First-principles data

MgBi2Te4 (space group R-3m, #166); r²SCAN+rVV10; mh* (harmonic average over directions) 0.347 m_e
GaAl4PAs4 (space group R3m); HLE17; mh* (harmonic average over directions) 0.275 m_e
SiC (silicon carbide) (space group P3m1, #156), +1.5% shear, axes [11-20] and [0001]; GFN1-xTB (tight binding); mh* (harmonic average over directions) 0.929 m_e; strain energy per atom 0.916 meV atom⁻¹; shear stress 1.730 GPa [expt.: SiC (6H, P63mc): hole mass = 1 m_e (p-type, Hall measurements)]
Ba2PbZr3O9 (space group C2, #5), +2.4% (100) biaxial strain; r2SCAN (remark: doubtful); mh* (harmonic average over directions) 1.172 m_e
AgGaSTe (space group Ima2, #46), at 4.5 GPa; r2SCAN; mh* (harmonic average over directions) 0.657 m_e
Ga2AlP3 (space group Cm), at 4 GPa; PBEsol+D3; mh* (harmonic average over directions) 0.323 m_e
CS2 (carbon disulfide) (space group Cmce, #64), at 0.5 GPa; PBEsol+D3; mh* (harmonic average over directions) 1.355 m_e
Ga5N2P2As (space group Imm2, #44); PBEsol (remark: doubtful); mh* (harmonic average over directions) 0.169 m_e
C2As2F12N2Te4 (space group P21/c, #14), at 2 GPa; r²SCAN+D4 (remark: doubtful); mh* (harmonic average over directions) 2.751 m_e
EuLiTeF (space group P4/nmm, #129); PBEsol (remark: doubtful); mh* (harmonic average over directions) 7.185 m_e
C2H6Se2 (space group P212121, #19); vdW-DF2; mh* (harmonic average over directions) 2.507 m_e
YTaN2O (space group P4mm, #99); HSE06 (remark: doubtful); mh* (harmonic average over directions) 0.625 m_e